Simulation summary

Mg₁₇Si₁₂ (411) surface [I-43m, #217] by DFT (r2SCAN) (remark: perhaps lowered by a distortion) → surface energy γ 0.46 J/m2
TcHfY₆Si₈O₂₈ (01-1) surface [P1, #1] by DFT (r2SCAN) → surface energy γ 1.16 J/m2
AlWGe (110) surface [Fdd2, #43] by DFT (r2SCAN) → surface energy γ 1.92 J/m2
Ca₂Ge₇O₁₆ (111) surface [P-4b2, #117] by DFT (r2SCAN) → surface energy γ 1.28 J/m2
NbLi₂F₆ (10-11) surface [P-31m, #162] by DFT (r2SCAN) → surface energy γ 0.36 J/m2
TiHfN₂ (10-14) surface [R-3m, #166] by DFT (r2SCAN) → surface energy γ 1.56 J/m2
CdIn2Se2S2 [F-43m], (110) surface by DFT (r2SCAN) (remark: may be polar) → surface energy γ 0.48 J/m2
Pt₆RhGe (101) surface [I-42m, #121] by DFT (r2SCAN) → surface energy γ 1.52 J/m2
NiN₂O₆ (01-1) surface [P-1, #2] by r2SCAN+U+rVV10 → surface energy γ 0.22 J/m2
tetragonal CsAuI3 perovskite [I4/mmm], (111) surface by r2SCAN+rVV10 → surface energy γ 0.27 J/m2
Bi₂LuNa₃Te₆ (10-1) surface [C2/m, #12] by r2SCAN+rVV10 → surface energy γ 0.37 J/m2
Ni2SeS [R3m], (01-12) surface by DFT (r2SCAN) → surface energy γ 0.60 J/m2
SiSe₂ (010) surface [Ibam, #72] by DFT (r2SCAN) → surface energy γ 0.04 J/m2
Pd₇CdBrF₁₅ (011) surface [P1, #1] by DFT (r2SCAN) → surface energy γ 0.63 J/m2
Al₇Cu₅Ca (101) surface [Imm2, #44] by DFT (r2SCAN) → surface energy γ 1.34 J/m2
La₂SbS (10-17) surface [R-3m, #166] by r2SCAN+rVV10 → surface energy γ 0.90 J/m2